{"formula": "K4TlAgS4", "sg": "I222", "xc": "an optimally tuned hybrid (PBE-based)", "tuned share of exact exchange at short range [%]": 29.6, "spread of the Wannier function that it's tuned on [Å²]": 2.15}
{"formula": "K2LiSb3O9", "sg": "P-3", "xc": "an optimally tuned hybrid (PBE-based)", "tuned share of exact exchange at short range [%]": 27.6, "spread of the Wannier function that it's tuned on [Å²]": 0.91}
{"formula": "calcium lutetium silver telluride (CaLuAgTe3)", "sg": "P2_1/m, no. 11", "xc": "an optimally tuned hybrid (PBE-based)", "tuned share of exact exchange at short range [%]": 36.8, "spread of the Wannier function that it's tuned on [Å²]": 3.23}
{"formula": "potassium silver molybdenum sulfide (K8Ag2MoS8)", "sg": "C2, no. 5", "xc": "an optimally tuned hybrid (PBE-based)", "tuned share of exact exchange at short range [%]": 34.8, "spread of the Wannier function that it's tuned on [Å²]": 3.31}
{"formula": "rubidium aluminum silicide (Rb4Al4Si19)", "sg": "R3c, no. 161", "xc": "an optimally tuned hybrid (PBE-based)", "tuned share of exact exchange at short range [%]": 15.6, "spread of the Wannier function that it's tuned on [Å²]": 2.59}
{"formula": "barium yttrium telluride (BaY2Te4)", "sg": "Pnma, no. 62", "xc": "an optimally tuned hybrid (PBE-based)", "tuned share of exact exchange at short range [%]": 39.3, "spread of the Wannier function that it's tuned on [Å²]": 3.54}